DFT results

low-density a-InGaZnO4 (ρ = 5.24 g/cm³), O atom (bonded to 1 In, 1 Ga and 1 Zn; 3.44 Å from the defect) at an O vacancy holding one H (charge -1; as H on metal; the missing O was bonded to 1 In, 1 Ga and 1 Zn; nearest metals Ga at 1.8 Å, Zn at 2.1 Å, In at 2.3 Å, Zn at 2.9 Å and Zn at 3.2 Å) by DFT (r2SCAN) (remark: such values missed their lab check; a learned potential made the glass; it may ionize in a larger cell; metals trap two of the electrons, and in HSE06 such forms are almost never as stable as charge +1) -> ¹⁷O quadrupolar coupling constant C_Q 3.82 MHz, EFG asymmetry parameter η 0.58